A neutral O vacancy (V_O) (4-fold site) in Ta₂BaO₆ (No. 123) (36-atom supercell, referenced to the pure elements) was studied in r2SCAN, where its formation energy equals 6.64 eV.
Ca4H7F (P-43m) was studied in PBEsol+D3, where its hole eff. mass (directional harmonic avg.) equals 0.287 m_e, its polycrystalline shear modulus in the Voigt-Reuss-Hill approximation equals 34.32 GPa, its Hill-averaged Young's modulus equals 83.90 GPa, its highest Γ-point phonon frequency of the simulation cell equals 1086 cm^-1, its mixing enthalpy with respect to Fm3̄m CaF₂ and Fm3̄m CaH₂ equals 0.233 meV atom⁻¹ and its Hill-averaged Poisson ratio equals 0.223.
U₂SiGeO₈ (No. 82) was studied in PBEsol, where its total magnetic moment per atom equals 0.33 μ_B/atom.
Ir4SbAs3Te4 (P1) was studied in LDA (remark: doubtful: it includes the strain energy of another functional's geometry), where its E_form equals -0.31 eV atom⁻¹.
Within r2SCAN, B incorporated on the C sublattice (B_C) (next to 3 Ti and 3 W) in Ti₂WZr₂C₅ (No. 160) (on 1 of 20 sublattice sites) is found to have a ΔE_sub of -0.05 eV.
Within HSE06, the (010) surface of MgInBr3 (Pnma) (7.8 Å film) is found to have a surface energy per unit area of 0.11 J/m^2.
Within HSE12, the (100) surface of rutile MgF₂ (No. 136) (t_film = 13.9 Å) is found to have a theoretical lowest direct bandgap of 9.493 eV. Measurements on bulk MgF2 (P42/mnm) find a band gap of 12.2 eV.
Cu incorporated on the Mn sublattice (Cu_Mn) in Rh₃Mn₂Sb (No. 164) (on 1 of 12 sublattice sites) was studied in LDA, where its electronic density of states near the Fermi level (within about 0.4 eV) equals 0.677 states/eV per atom, its spin polarization around the Fermi energy equals -13.77 %, its total spin magnetic moment of the cell equals 49.75 μB and its maximum spin magnetic moment on a single atom equals 3.626 μB.
A neutral Nb vacancy (V_Nb) (site 2 of 2) in Nb₃Ti₂CN₄ (No. 187) (40-atom supercell, referenced to the pure elements) was studied in PET-OMAD-S (machine-learned potential), where its formation energy equals 3.58 eV.
Within LDA, I incorporated on the Te sublattice (I_Te) (site 2 of 2) in In₄Te₂SeS (No. 160) (on 1 of 8 sublattice sites) is found to have a theoretical largest gap near E_F of 0.243 eV and a theoretical HOMO-LUMO gap of 0.000 eV.
Within vdW-DF-cx, the (10-11) surface of Sr4Te3 (R-3m) (11.9 Å film) is found to have a vacuum work function of 1.68 eV.
Within PBEsol, a neutral As vacancy in BiAs3 (R-3m) (32-atom cell) is found to have an electronic density of states near the Fermi level (within about 0.4 eV) of 0.261 states/eV per atom.
A freestanding sheet of Pb₂MgI₆ (No. 12) (1 monolayer) was studied in rVV10, where its E_form equals -1.03 eV atom⁻¹.
In incorporated on the Ge sublattice (In_Ge) in Ag₂BeGeS₄ (No. 82) (on 1 of 4 sublattice sites) was studied in r2SCAN, where its length of lattice vector a equals 5.674 Å, its c lattice constant equals 9.982 Å, its ⟨d⟩ from the doped site to its 4 NNs equals 2.450 Å and its volume change per atom equals 1.651 %.
The (100) surface of VZn₂AcN₄ (No. 121) (t_film = 5.3 Å) was studied in PBEsol, where its theoretical lowest direct bandgap equals 0.616 eV.
Within r2SCAN, the (100) surface of Al₂Pt₅Mg (No. 139) (t_film = 10.0 Å) is found to have an avg. NN distance r_NN of 2.571 Å, a distance between the top and bottom atomic planes of the slab of 8.477 Å and a minimum interatomic distance of 2.446 Å.